r2SCAN ΔSCF gives the nearest metal to an H on metal at interstitial H (charge -1) in amorphous In-Ga-Zn oxide (In:Ga:Zn = 5:1:6) (remark: not checked against measurements; a learned potential made the glass; some sites include a lasting rearrangement of the glass; most sites probably have a lower form) an intersite spread in the chemical shift of the In 3d photoelectron binding energy (1σ, restricted to the 6 sites where that atom is In) of 0.25 eV and an intersite spread in the chemical shift of the Zn 2p photoelectron binding energy (1σ, restricted to the 9 sites where that atom is Zn) of 0.12 eV.
HSE06 ΔSCF on r2SCAN geometries predicts that a metal with a share of the trapped electrons at an O vacancy holding one H (charge -1; with two electrons trapped on metals) in amorphous multicomponent oxide with In, Ga and Zn cations in a mole ratio of 5:1:3 (remark: not checked against measurements; a learned potential made the glass; most sites may ionize in a larger cell; most sites are probably less stable than at charge +1) has an intersite spread in the chemical shift of the In 3d photoelectron binding energy (1σ, restricted to the 10 sites where that atom is In) of 0.17 eV.
r2SCAN ΔSCF gives the metal atom (of those within 4 Å) whose 1s level changes most at an O vacancy (charge +2) in a-InGaZnO₄ (cooling rate 270 K/ps) (remark: not checked against measurements; a learned potential made the glass; some sites aren't minima in HSE06; some sites include a lasting rearrangement of the glass) an intersite spread in the chemical shift of the In 3d photoelectron binding energy (1σ, restricted to the 13 sites where that atom is In) of 0.26 eV.
HSE06 ΔSCF on r2SCAN geometries gives the metal atom (of those within 4 Å) whose 1s level changes most at an O vacancy (charge +2) in amorphous In-Ga-Zn oxide (In:Ga:Zn = 3:2:1) (remark: not checked against measurements; a learned potential made the glass) an intersite spread in the chemical shift of the In 3d photoelectron binding energy (1σ, restricted to the 4 sites where that atom is In) of 0.24 eV.
LAK ΔSCF on r2SCAN geometries predicts that the nearest metal to an H on metal at an O vacancy holding one H (charge -1; with two electrons trapped on metals) in amorphous In-Ga-Zn oxide (In:Ga:Zn = 4:1:1) (remark: not checked against measurements; a learned potential made the glass; most sites may ionize in a larger cell; some sites include a lasting rearrangement of the glass; most sites are probably less stable than at charge +1) has an intersite spread in the chemical shift of the In 3d photoelectron binding energy (1σ, restricted to the 4 sites where that atom is In) of 0.22 eV.
r2SCAN ΔSCF gives the metal atom (of those within 4 Å) whose 1s level changes most at an O vacancy (charge +2) in non-crystalline In₂O₃ (remark: not checked against measurements; a learned potential made the glass; some sites aren't minima in HSE06; some sites include a lasting rearrangement of the glass) an intersite spread in the chemical shift of the In 3d photoelectron binding energy (1σ, restricted to the 16 sites where that atom is In) of 0.25 eV.
HSE06 ΔSCF on r2SCAN geometries predicts that the nearest metal to an H on metal at interstitial H (charge -1) in amorphous multicomponent oxide with In, Ga and Zn cations in a mole ratio of 4:2:3 (remark: not checked against measurements; a learned potential made the glass; some sites include a lasting rearrangement of the glass; most sites probably have a lower form) has an intersite spread in the chemical shift of the In 3d photoelectron binding energy (1σ, restricted to the 14 sites where that atom is In) of 0.21 eV and an intersite spread in the chemical shift of the Zn 2p photoelectron binding energy (1σ, restricted to the 7 sites where that atom is Zn) of 0.20 eV.
r2SCAN ΔSCF predicts that a metal with a share of the trapped electrons at interstitial H (charge -1; with two electrons trapped on metals) in amorphous multicomponent oxide with In, Ga and Zn cations in a mole ratio of 2:1:1 (remark: not checked against measurements; a learned potential made the glass; most sites may ionize in a larger cell; some sites aren't minima in HSE06; most sites include a lasting rearrangement of the glass; most sites are probably less stable than at charge +1) has an intersite spread in the chemical shift of the In 3d photoelectron binding energy (1σ, restricted to the 36 sites where that atom is In) of 0.29 eV.